First-principles data

HSE06 gives the calcium iridium boride Ca₂IrB (space group R3m) (remark: doubtful) a ⟨v_F⟩ of 4.550 10⁵ m/s.
HSE06 predicts that ordered TiSi₀.₅Ge₀.₅ (space group Cmmm) (remark: doubtful) has a ⟨v_F⟩ of 5.490 10⁵ m/s.